Calculated properties

| compound | case | functional | remark | result |
|---|---|---|---|---|
| Si(100)-(2×1) with a monolayer of hydrogen (one H on every dimerized Si) | reaction Si-H* + Al(OiPr)3 → Si-Al(OiPr)2* + iPrOH (ligand exchange on a hydrogen-ended surface), 1.18 nm² supercell | HSE06-D3(BJ)//r2SCAN+rVV10 | its k-points omit Γ, so the gap may be too wide | calculated gap of the thin slab with its surface states (before the step) 2.12 eV; highest occupied level of the slab (before the step, relative to vacuum) -5.50 eV; lowest unoccupied level of the slab (before the step, relative to vacuum) -3.38 eV; calculated gap of the thin slab with its surface states (after the step, with any gaseous product gone) 2.13 eV; highest occupied level of the slab (after the step, with any gaseous product gone, relative to vacuum) -5.32 eV; lowest unoccupied level of the slab (after the step, with any gaseous product gone, relative to vacuum) -3.19 eV |
| gaseous MoCl(NCMe)2⁻ | singlet, anion of: bis(acetonitrile)chloromolybdenum | ωB97X-D3(BJ) | - | Hirshfeld charge on the Mo atom 0.43 e; Hirshfeld charge on the Cl atom -0.38 e; Hirshfeld charge on each acetonitrile ligand -0.52 e |
| baddeleyite (ZrO₂) | Ti-N pair (TiZr–NO), defect charge +2, O site with CN = 3, C1 point symmetry | PBEsol at r2SCAN's lattice | - | bond length N-O (at the defect) 1.360 Å |
| SiO₂(101) surface (α-cristobalite) bearing 4.9 OH/nm² as single silanols | reaction O-H* + VCl4 → O-VCl3* + HCl (first ligand exchange), 1.63 nm² surface cell | HSE06-D3(BJ)//r2SCAN+rVV10 with a CCSD(T) cluster correction | not checked against measurements | desorption energy of the gaseous product 0.29 eV |